DFT results

| formula | symmetry | method | mass that the first step gives off as O2 [%] |
|---|---|---|---|
| triclinic V4Si4O13 | P-1 | r2SCAN+U | 3.2 |